When Fr3MnH6 in Fm-3m is calculated with r2SCAN, the abs. cross section per particle volume (small sphere in water, 400–700 nm) is 2.8 μm²/μm³ and the abs. cross section per particle volume (small sphere in water, 700–1350 nm) is 14 μm²/μm³. We ran r2SCAN on Sc2RuIn intermetallic in P4/mmm and found that its abs. cross section per particle volume (small sphere in water, 400–700 nm) is 14 μm²/μm³ and its abs. cross section per particle volume (small sphere in water, 700–1350 nm) is 5.1 μm²/μm³. When CaAuZn2Si in I4mm is calculated with r2SCAN, the abs. cross section per particle volume (small sphere in water, 400–700 nm) is 13 μm²/μm³ and the abs. cross section per particle volume (small sphere in water, 700–1350 nm) is 8.7 μm²/μm³. When ZrZnGe in I4/mmm is calculated with r2SCAN, the abs. cross section per particle volume (small sphere in water, 400–700 nm) is 12 μm²/μm³ and the abs. cross section per particle volume (small sphere in water, 700–1350 nm) is 6.0 μm²/μm³. We ran r2SCAN on L21 Au2MnIn and found that its abs. cross section per particle volume (small sphere in water, 400–700 nm) is 21 μm²/μm³ and its abs. cross section per particle volume (small sphere in water, 700–1350 nm) is 3.7 μm²/μm³. We ran r2SCAN+rVV10 on InSb2Se in Cm and found that its abs. cross section per particle volume (small sphere in water, 400–700 nm) is 11 μm²/μm³ and its abs. cross section per particle volume (small sphere in water, 700–1350 nm) is 3.7 μm²/μm³. We ran r2SCAN on Zr5Sn in Cmmm and found that its abs. cross section per particle volume (small sphere in water, 400–700 nm) is 13 μm²/μm³ and its abs. cross section per particle volume (small sphere in water, 700–1350 nm) is 4.8 μm²/μm³. We ran r2SCAN+rVV10 on SrSbF in P21/m and found that its abs. cross section per particle volume (small sphere in water, 400–700 nm) is 31 μm²/μm³ and its abs. cross section per particle volume (small sphere in water, 700–1350 nm) is 1.8 μm²/μm³.